First-principles data

amorphous HfO2 with 6.7 OH per nm², reaction C7H5O2* + H* → PhCOOH at a full inhibitor layer of benzoic acid (bound by PhCOOH + OH* → C7H5O2* + H2O; 5.0 per nm²), 1.19 nm² cell by transition-state theory on HSE06-D3(BJ)//r²SCAN+rVV10 (remark: r2SCAN+rVV10 missed its lab check on layers' densities and losses; one patch of a glass that a learned potential made) -> Arrhenius activation energy in the forward direction at 250 °C 0.79 eV, 250 °C rate constant in the forward direction, as log10(k/s⁻¹) 6.0, log10 of the rate constant of the reverse reaction in s⁻¹ at 250 °C 11.8, E_a for desorption of the gaseous product (Arrhenius, 250 °C) 1.01 eV, log10 of the desorption rate constant of the gaseous product in s⁻¹ at 250 °C 9.3